trigonal AlB3P2As2 (P3m1) / HSEsol / calculated electronic band gap: 0.00 eV